| compound | symmetry | theory | formation energy per atom [eV per atom] | measured |
|---|---|---|---|---|
| Li₄YbN₂ | I4₁/amd, #141 | r2SCAN | -0.65 | - |
| Ca₃Ni₂Si₄ | C2/m, #12 | r2SCAN | -0.56 | - |
| antimony oxychloride | P2₁/c, #14 | r2SCAN | -1.29 | formation enthalpy = -374 kJ/mol, or -1.29 eV/atom (298.15 K) |
| NiPdP | P4/nmm | r2SCAN | -0.48 | - |
| NbMn₄P₂ | P4₂/mnm, #136 | r2SCAN | -0.48 | - |
| MoRuSi | Pnma | r2SCAN | -0.40 | - |
| GaZrTe | P4/nmm, #129 | r2SCAN | -0.77 | - |
| alpha-Na3PO4 | P-421c | r2SCAN | -2.37 | formation enthalpy = -460 kcal/mol (298 K) |